With r2SCAN-L, we obtain for ScPdGa (P-6m2, #187) a DOS within ~0.2 eV of EF of 0.578 states/eV per atom and an average band velocity magnitude at EF of 4.425 10⁵ m/s.
With hybrid DFT (HSE06), we obtain for the (010) surface plane of CaNi2P4 (Fddd, #70) (t_film = 11.5 Å) a DOS within ~0.2 eV of EF of 0.310 states/eV per atom.
Calculations on a film with its surfaces parallel to the (001) planes of Ta5Mo2 (~14 Å thick ({310} of the parent cubic lattice), outermost Ta replaced by V) with DFT (LDA) yield a DOS within ~0.2 eV of EF of 0.915 states/eV per atom.
Calculations on the (11-20) surface plane of CoCuSn4 (R-3m, #166) (t_film = 4.4 Å) with DFT (r2SCAN) yield a DOS within ~0.2 eV of EF of 0.682 states/eV per atom.
With HSE12s, we obtain for Ta3V2Mo3 (Immm, #71) a DOS within ~0.2 eV of EF of 0.664 states/eV per atom.
With BEEF-vdW, we obtain for Sr2O5I (C2, #5) a DOS within ~0.2 eV of EF of 0.447 states/eV per atom.
With DFT (r2SCAN), we obtain for Hf2ZrIrAu2Al3 (Amm2, #38) a DOS within ~0.2 eV of EF of 0.465 states/eV per atom.
Calculations on MnRh2Ga (Fm-3m, #225) with r2SCAN+rVV10 yield a DOS within ~0.2 eV of EF of 0.607 states/eV per atom, an average band velocity magnitude at EF of 3.034 10⁵ m/s, a spin polarization near EF of 66.34 % and a largest on-site spin moment of 3.820 Bohr magnetons.
Calculations on Ag5SF4 (I4/m, #87) with hybrid DFT (HSE06) yield a DOS within ~0.2 eV of EF of 0.362 states/eV per atom.
Calculations on the (100) surface plane of Mg3Ag3Zn2 (Immm, #71) (t_film = 8.3 Å) with hybrid DFT (HSE06) (remark: doubtful) yield a DOS within ~0.2 eV of EF of 0.190 states/eV per atom.
Calculations on a film with its surfaces parallel to the (10-10) planes of BaRh2In (~12 Å thick, indexed on the ordered crystal's axes) with DFT-PBEsol yield a DOS within ~0.2 eV of EF of 0.704 states/eV per atom.
Calculations on the (101) surface plane of Sc5Pd4Au (P4/mmm, #123) (t_film = 12.8 Å) with DFT (LDA) yield a DOS within ~0.2 eV of EF of 0.758 states/eV per atom.
With optB88-vdW, we obtain for the (110) surface plane of IrRhZnAl (F-43m, #216) (t_film = 4.2 Å) a DOS within ~0.2 eV of EF of 0.963 states/eV per atom.
With DFT (r2SCAN), we obtain for a film with its surfaces parallel to the (100) planes of Ta3W2Mo (approximately 8 Å thick, indexed in the ordered unit cell, with Co on the outermost W sites) a DOS within ~0.2 eV of EF of 0.765 states/eV per atom, a spin polarization near EF of -7.57 % and a largest on-site spin moment of 1.645 Bohr magnetons.
Calculations on a sheet of Nb2TiSe6 (C2/m) (1 layer) with r2SCAN+rVV10 yield a DOS within ~0.2 eV of EF of 0.586 states/eV per atom.
Calculations on the (10-10) surface plane of TiRhP (P-62m, #189) (t_film = 5.4 Å) with MS-PBEl (remark: doubtful: the cell's symmetry or starting geometry may have kept it from a lower structure) yield a DOS within ~0.2 eV of EF of 1.310 states/eV per atom.
Calculations on the (100) surface plane of Zr2RuGe2 (P4/mbm, #127) (t_film = 12.9 Å) with hybrid DFT (HSE06) yield a DOS within ~0.2 eV of EF of 0.482 states/eV per atom.
Calculations on the (110) surface plane of Mn3Co (Fm-3m, #225) (t_film = 7.9 Å) with DFT-PBEsol (remark: doubtful) yield a DOS within ~0.2 eV of EF of 0.904 states/eV per atom, a spin polarization near EF of 16.90 % and a largest on-site spin moment of 3.124 Bohr magnetons.
With r2SCAN+rVV10, we obtain for the (10-10) surface plane of Ti3Co2Ga3 (P-62m, #189) (t_film = 11.4 Å) a DOS within ~0.2 eV of EF of 0.686 states/eV per atom.
With DFT (LDA), we obtain for Rh (Fm-3m, #225) a DOS within ~0.2 eV of EF of 1.310 states/eV per atom and an average band velocity magnitude at EF of 6.082 10⁵ m/s.
Calculations on the (11-20) surface of La2PdAgGe2 (P-6m2) (4.4 Å film) with DFT (r2SCAN) yield a DOS within ~0.2 eV of EF of 0.962 states/eV per atom.
Calculations on the (010) surface plane of CaRh2B2 (Fddd, #70) (t_film = 9.2 Å) with r2SCAN+SOC yield a DOS within ~0.2 eV of EF of 0.361 states/eV per atom.
Calculations on the (110) surface of Mg4Pd5Au (P4/mmm) (6.8 Å film) with hybrid DFT (HSE06) yield a DOS within ~0.2 eV of EF of 0.263 states/eV per atom.
Calculations on the (001) surface plane of CaNi4Ge6 (I-42m, #121) (t_film = 8.7 Å) with DFT (r2SCAN) yield a DOS within ~0.2 eV of EF of 0.410 states/eV per atom.
Calculations on the (100) surface of CaAu2In2 (I4/mmm) (8.6 Å film) with DFT-PBEsol yield a DOS within ~0.2 eV of EF of 0.611 states/eV per atom.
With vdW-DF3-opt1, we obtain for the (100) surface of Sc2Cu2Zn3 (C2/m) (4.2 Å film) a DOS within ~0.2 eV of EF of 0.784 states/eV per atom.
Calculations on the (110) surface of Sc4AgZn (P4/mmm) (9.2 Å film) with DFT (r2SCAN) yield a DOS within ~0.2 eV of EF of 1.219 states/eV per atom.
With DFT-PBEsol, we obtain for Ag5Cu4 (P-3m1) a DOS within ~0.2 eV of EF of 0.279 states/eV per atom.
With DFT-PBEsol, we obtain for the (110) surface plane of ZrRuCoGa (F-43m, #216) (t_film = 10.8 Å) a DOS within ~0.2 eV of EF of 0.578 states/eV per atom.
With DFT-PBEsol, we obtain for CaLaCo4Ge4 (P4/mmm, #123) a DOS within ~0.2 eV of EF of 0.719 states/eV per atom, a Voigt–Reuss–Hill shear modulus of 66.02 GPa, a VRH Young's modulus of 166.5 GPa, a C11 of 201.2 GPa, a C12 of 71.24 GPa and a C13 of 86.35 GPa.
With MS1, we obtain for a film with its surfaces parallel to the (100) planes of ZrTiAs (ca. 8 Å thick, outermost titanium exchanged for tantalum) a DOS within ~0.2 eV of EF of 0.764 states/eV per atom.
Calculations on HfAuIn (P-6m2, #187) with hybrid DFT (HSE06) yield a DOS within ~0.2 eV of EF of 0.407 states/eV per atom and an average band velocity magnitude at EF of 6.254 10⁵ m/s.